Calculated properties

HSE06 on r2SCAN geometries gives an O atom (bonded to 3 In; 3.83 Å from the defect) at interstitial H (charge -1; as H on metal; nearest metals Ga at 1.6 Å, In at 2.0 Å, Ga at 2.7 Å, In at 2.7 Å and Ga at 3.3 Å) in a-In-Ga-O (cation ratio In:Ga = 1:1) (remark: such values missed their lab check; a learned potential made the glass; usually not the lowest form at this charge) a ¹⁷O quadrupole coupling C_Q (eQV_zz/h) of 4.59 MHz.

r2SCAN+rVV10 gives interstitial K in MgZnSe2 [P-4m2] (an ordered alloy) (remark: a lower state may be missing) an unpaired electron count at charge +1 of 0.0, an unpaired electron count at charge 0 of 1 and a m_loc(K), q = 0, PAW-sphere projection of 0.00 μB.

one-shot HSE06 on r2SCAN+rVV10 orbitals and geometries predicts that a (0001) slab in vacuum with 6 cation layers cleaved from bulk wurtzite ZnO (space group P6_3mc) ((2×2) surface cell of 36 Å², Cl⁻ added to the positive face and H⁺ to the negative face, 4 of each) (remark: not checked against measurements; some molecules are loosely bound and turn easily; sensitive to the arrangement of H; the k-mesh can miss a band edge) has a bulk-based EA of the positively polarized surface of 5.83 eV and a depth of the bulk conduction band minimum below the vacuum level of the negative polar face of 2.68 eV.

PBEsol gives the band of the bend of CH bonded to two C and Ir (mixed with the bend of CH bonded to two C and Pt; C-C stretch of CH bonded to two C and Pt; the highest in wavenumber of 6 such; one mode per cell) at the reacting site after the step Pt(MeCp)Me3 → Pt(MeCp)Me2* + Me* on adsorbate-free Ir(111) (simulation cell of 1.0 nm²) (remark: such values missed their lab check in r2SCAN+rVV10; other bonds also changed, which the equation doesn't show; the product may have lower forms) a harmonic vibrational wavenumber ν̃ of 1236 cm-1.

B3LYP-D4/C-PCM gives the second intermediate in the aqueous cleavage of the Si-O bond of SiF3-OAl(OH)3⁻ (a cluster model of a silicate of Al) by HF with H3O⁺ (3 further explicit waters, etchant at 1 mol/L, its parts already together, associative path; at this point: adduct) a r(Si–O_leaving) of 1.699 Å.

r2SCAN predicts that P_Si substitutional defect at a 90° Shockley partial with Si core in SiC [F-43m] (Burgers vector 1/6⟨112⟩, line along ⟨110⟩, glide plane (111), core structure: glide set, with the double-period reconstruction, one defect per 12.3 Å of line) has a shortest bond length of P at the dislocation core in the +1 charge state of 1.80 Å, a Löwdin charge on P at the dislocation core in charge state +1 of 0.91 e, a distance r from the core center, most stable site, charge state +1 of 2.3 Å and an excess Voronoi cell volume in the defect-free core at its preferred segregation site (charge state +1) of 13.9 %.

r2SCAN predicts that F on O's site next to La on Hf's site in HfZrO4 [Pc] (an ordered alloy, in its lowest form at each charge) (remark: not checked against measurements) has a relaxation volume for q = -2, E_F at the VBM of 18.6 Å3, a relaxation volume at charge -2, Fermi level at the bottom of the conduction band of 14.4 Å3, a dΔE_f/dε for (001) in-plane biaxial strain (positive in tension), q = -2, ε_F = 0 at the VBM of -236 meV/% and a dE^f/dε under [100] uniaxial tension, charge state -2, E_F = E_V of -35 meV/%.

r2SCAN with half a core hole predicts that an O atom (neighbours Ga at 1.86 Å (which has 5 O), Ga at 1.90 Å (5 O), Zn at 2.02 Å (5 O)) in a-In–Ga–Zn–O with cation ratio In:Ga:Zn = 2:2:1 (non-defective cell, melt-quench realization 5, spectrum broadened by 1 eV, photon energies calibrated using the experimental ZnO peak) (remark: not checked against measurements; a learned potential made the glass) has a maximum cross-section σ_max of the 1st of 4 O K-edge absorption peaks of 1.05 Mb, a cross section at the 2nd of 4 maxima in the O K-edge NEXAFS of 1.03 Mb, an O K-edge XAS peak height (absolute cross section, 3rd of 4 peaks) of 0.71 Mb and a σ_peak (O K-edge, peak 4 of 4) of 0.61 Mb.

r2SCAN+rVV10 gives the reaction N2H4 → NHNH2* + H* (dissociative adsorption) on unpassivated InP(110) surface (surface supercell of 1.47 nm²) (remark: this method missed its lab check on barriers) a surface reaction barrier from the adsorbed reactant, E_act of 1.52 eV, an apparent activation energy (TS relative to the separated reactants) of 0.16 eV and an energy barrier of the reverse step of 0.86 eV.

transition-state theory on RPBE with PBEsol's prefactor predicts that W/Rh(111) (single adatom, 3% biaxial compression) (remark: not checked against measurements) has a surface-diffusion hop rate per path, lowest-barrier direction, 25 °C of 5.6e+06 s⁻¹, a surface-diffusion hop rate per path, lowest-barrier direction, 100 °C of 7.9e+07 s⁻¹, a surface-diffusion hop rate per path, lowest-barrier direction, 250 °C of 1.6e+09 s⁻¹ and a surface-diffusion hop rate per path, lowest-barrier direction, 400 °C of 8.7e+09 s⁻¹.

PBEsol ΔSCF on r2SCAN+rVV10 geometries gives an O atom (bonded to 2 Si of the surface) of reacted SOCl2 (split into Cl2S (with no bond to the surface) and O (on Si)) on Si(100)-(2×1) with the dangling bond of every dimer atom saturated by one Cl (at a coverage of 0.85/nm²) (remark: its lab check passed, but had no case like this; other products may be lower) an O 1s binding energy (referenced to the vacuum level of the adsorbate-free surface, calibrated to one measured line) of 536.98 eV.

optB86b-vdW predicts that a parallel bilayer of GaS in AbbA AbbA stacking (P = 4 GPa along the layer normal, ABC notation starting at the bottom, uppercase for anion sites) (remark: not checked against measurements) has a ΔE (ΔH) relative to AbbA BccB stacking of 230.13 meV per unit cell and a vertical distance between the nearest atomic planes of adjacent layers of 3.293 Å.